Computed values

Within DFT (r2SCAN), rhombohedral La3CoBi (R-3m) is found to have a density of states within about 0.4 eV of the Fermi level of 0.878 states/eV per atom. Within SevenNet-l3i5 (machine-learned potential), tetragonal Ni2CuAl (I-4m2) is found to have a volume of 11.5 Å³ per atom. Within DFT-PBEsol, the (110) surface of Zr2Ni2In (Cmmm) (7.5 Å film) is found to have a work function of 3.66 eV. A neutral vacancy on the vanadium sublattice in monoclinic K2H2VOF5 (C2/c) (44-atom cell, chemical potentials of the pure elements) was studied in r2SCAN+D3(BJ), where its defect formation energy equals 6.45 eV. Within DFT (r2SCAN), a neutral Tl self-interstitial in rhombohedral K2TlAsCl6 (R3) (periodic cell with 30 atoms) is found to have a net spin moment of the cell of 1 μB and a largest spin moment on one atom of 0.408 μB. the orthorhombic Pd6CuAl2 (100) surface (Fmmm) (film thickness 6.0 Å) was studied in hybrid DFT (HSE06), where its work function equals 4.65 eV. monoclinic hafnium tritelluride (P2_1/m) was studied in HSE06+D3(BJ), where its computed band gap equals 0.00 eV. A neutral O interstitial in Mg3PtPd2Zn3 (P-62m) (27-atom cell) was studied in MS2, where its density of states within about 0.4 eV of the Fermi level equals 0.300 states/eV per atom. Within hybrid DFT (HSE06), Mn incorporated on the Cu sublattice in tetragonal CsCu4S3 (P4/mmm) (sublattice concentration 1/16) (remark: doubtful) is found to have a substitution energy of -1.86 eV. The (10-10) surface of Ni2AuCuSn4 (P-3m1) (3.5 Å film) was studied in DFT (r2SCAN), where its mean distance to the nearest neighbour equals 2.547 Å, its distance between the film's outermost nuclei equals 2.201 Å and its shortest distance between two atoms equals 2.514 Å. Within SevenNet-0 (machine-learned potential), Lu incorporated on the Ti sublattice in tetragonal Sn2TiO4 (P4_2/mbc) (sublattice concentration 1/4) is found to have a substitution energy of -0.71 eV. Within DFT-PBEsol, a neutral vacancy on the K sublattice in tetragonal K2AuBr4 (P4/mmm) (periodic cell with 28 atoms) is found to have a density of states within about 0.4 eV of the Fermi level of 0.294 states/eV per atom. Within r2SCAN+D3(BJ)-ATM, the rhombohedral Au3In3Sb (0001) surface (R-3) (film thickness 11.2 Å) (remark: doubtful: it includes the strain energy of another functional's geometry) is found to have a surface energy of 0.60 J/m². Within PET-OMat-S (machine-learned potential), a neutral vacancy on the Co sublattice in hexagonal Co3Ni (P6_3/mmc) (supercell size: 24 atoms, chemical potential limit: Co-rich) is found to have a defect formation energy of 1.77 eV. Neutral S on the Sn site (site 5 of 8) in triclinic ordered Sn0.8Ge0.2S0.9Se0.1 (P1) (periodic cell with 40 atoms) was studied in hybrid DFT (HSE06) (remark: doubtful: the k-points may have missed a band edge, or a crossing of bands), where its computed gap between filled and empty levels equals 0.030 eV. Within hybrid DFT (HSE06), the monoclinic MgHg2Te3 (010) surface (Cc) (film thickness 13.7 Å) is found to have a surface energy of 0.23 J/m².